DFT results

| formula | space group | case | theory | calculated gap between filled and empty levels [eV] |
|---|---|---|---|---|
| graphite (C) | P63/mmc | - | rVV10 | 0.000 |
| tetragonal In5AsSb4 | I-4m2 | - | HSE | 0.094 |
| hexagonal GeSi3 | P-6m2 | P atom occupying a Si lattice site (P_Si) (site 3 of 3), 4.17% P-doped | r²SCAN | 0.000 |
| Ga6AsSb5 | Cm | - | r²SCAN | 0.000 |